First-principles data

At the r²SCAN level, HfAuSn (F$\bar{4}$3m) shows a G-modulus of 25 GPa and a Young modulus of 69 GPa.